{"compound": "FeS (iron(II) sulfide)", "system": "atomically thin sheet", "method": "DFT-PBE", "mean NN distance [Å]": 2.180, "geometric thickness (center to center of the outermost atoms) [Å]": 2.457, "unit-cell edge length a [Å]": 3.601, "avg. NN distance at the S site (4 neighbors) [Å]": 2.180}
{"compound": "AgTlSe₂ (silver thallium selenide)", "space_group": "I-4m2, No. 119", "system": "fixed AgTlTe₂ cell", "method": "DFT-r2SCAN", "mean NN distance [Å]": 2.913, "avg. NN distance at the Se site (2 neighbors) [Å]": 2.691}